Simulation summary

crystal & system & method & remark & lower limit of log10 of the uptake rate on TiN(100) over that on SiO2 (150 °C) & lower limit of log10 of the uptake rate on TiN(100) over that on SiO2 (250 °C) & upper limit of log10 of the uptake rate on TiN(100) over that on SiO2 (150 °C) & upper limit of log10 of the uptake rate on TiN(100) over that on SiO2 (250 °C) \\
\hline
bare TiN(100) vs. amorphous SiO₂ (4.1 OH nm⁻²) & initial uptake of (1-ethyl-1,4-cyclohexadiene)(ethylbenzene)ruthenium after the inhibitor (dimethylamino)trimethylsilane (100 Pa; a full layer wherever it stays), precursor pressure of 10 Pa & transition-state theory on r2SCAN+rVV10 (no better than guessing on published processes) & this method missed its lab check on sticking probabilities; first steps on ideal surfaces, not a film's selectivity; one patch of a glass that a learned potential made; the limits are for a further step that takes 1 s or no time; the reference surface relaxed to a lower form; the slab has a lower form; this approach missed its lab check on selectivity; uptake on SiO2 is rough; uptake on TiN(100) may be too low & 36.1 & 29.3 & 39.5 & 32.6 \\